{"compound": "two-layer pseudowollastonite (CaO3Si)", "method": "r²SCAN0", "optical dielectric constant": 2.56, "lowest zone-center optical phonon frequency [1/cm]": 82, "maximum zone-center phonon frequency with LO-TO splitting [1/cm]": 1207}